Calculated properties

DFT-HSE06 gives the point defect V_Au[0] in Pd₄AuAl [C2/m, #12] (vs. pure elements, 36 atoms/cell) (remark: doubtful: it includes the strain energy of another functional's geometry) a defect formation energy of 1.49 eV.